DFT results

Crystal  Case  Theory  Remark  Result
a-SiO₂ with 1.4 free OH/nm²  ligand transfer O* + SOF2 → O-SOF* + F*, which hands F to a top Si atom (originally bonded to 4 O), cell area 1.45 nm²  rev-vdW-DF2//r2SCAN+rVV10  not checked against measurements; one patch of a glass that a learned potential made; the site is in a strained three-membered ring; the surface is metastable, as it has a lower form  E_ads before reaction (negative = bound) -0.40 eV; reaction energy ΔEr from the isolated reactants to the product -1.63 eV
H-capped Ge(111) surface, one H per top-layer Ge atom  reaction Ge-H* + SiH3(NiPr2) → Ge-SiH3* + HNiPr2 (ligand exchange on a hydrogen-ended surface), surface supercell of 1.25 nm²  HSE06-D3(BJ)//r2SCAN+rVV10  not checked against measurements  E_ads before reaction (negative = bound) -0.58 eV; energy of the separated products relative to the separated reactants -0.32 eV; energy of reaction from isolated reactants to adsorbed products, before any product desorbs -0.55 eV; product desorption energy 0.23 eV
hydroxylated α-Al₂O₃(0001) with 15.3 bridging OH per nm²  reaction O-H* + In(NMe2)3 → O-In(NMe2)2* + HNMe2 (first ligand exchange), simulation cell of area 1.37 nm²  rev-vdW-DF2//r2SCAN+rVV10  not checked against measurements  adsorption energy E_ads of the reactant (negative = exothermic) -2.25 eV; reaction energy with reactants and products at infinite separation -1.49 eV; reaction energy ΔE at the best site sampled, with reactants and products at infinite separation -1.61 eV; E(adsorbed products before desorption) − E(separated reactants) -2.40 eV; gaseous product desorption energy 0.91 eV
β-Si₃N₄(0001) surface with 6.0 F atoms and 6.0 NH groups per nm²  etch step (*N)2SiF2 + H2O(g) → (*N)SiF2(OH) + *NH (H2O breaking the Si-N back bond; once the site has reacted with 1 HF; the site also has a dative bond to *NH2), in-plane cell area of 1.50 nm²  HSE06-D3(BJ)//r2SCAN+rVV10 with a ωB97M-V cluster correction  not checked against measurements  adsorption energy E_ads before reaction (negative = exothermic) -0.38 eV